MeCp adsorbed on Rh(100) was studied in rev-vdW-DF2, where its shortest bond from adsorbate C to surface Rh equals 2.13 Å and its longest C-C bond length within the adsorbate equals 1.51 Å.